When Hf on Al's site next to Hf on Al's site in wurtzite AlN [P63mc] (charge 0, spin 1, about Cs symmetry, nucleus: Al with 4 N at 1.85 to 1.90 Å, 3.03 Å from the atom with the most spin) is calculated with r2SCAN on HSE06 geometries (remark: the ground state is unsure), the quadrupole coupling eQVzz/h of ²⁷Al is -3.33 MHz and the net spin on the atom (in its Voronoi cell) is 0.039 electrons.
When interstitial Rh in alpha-Al2O3 [R-3c] (charge 0, spin 1/2, about C1 symmetry, nucleus: Al with 5 O at 1.78 to 2.20 Å and 1 Rh at 2.16 Å, 2.16 Å from the atom with the most spin) is calculated with PBEsol on HSE06 geometries, the quadrupole coupling eQVzz/h of ²⁷Al is -16.1 MHz and the net spin on the atom (in its Voronoi cell) is -0.014 electrons.